DFT results

According to hybrid DFT (HSE06), CsCo2S2 in No. 139 has a largest single-site spin moment (m_max) of 2.299 μ_B.
According to DFT (PBEsol), a Ta atom occupying a Hf lattice site (Ta_Hf) in a sheet of ordered Hf0.5Ti0.5SSe (1 in 6) (remark: doubtful) has a work function φ of 5.31 eV.